Simulation summary

DFT (r2SCAN) run on WRhPt14 (P4/mmm), neutral tungsten on the platinum site (site 2 of 5), 32-atom cell, from the pure elements finished: E_form = -0.06 eV